First-principles data

With DFT-PBEsol, we obtain for Ga4AlP4As in R3m a calculated smallest direct gap of 1.301 eV.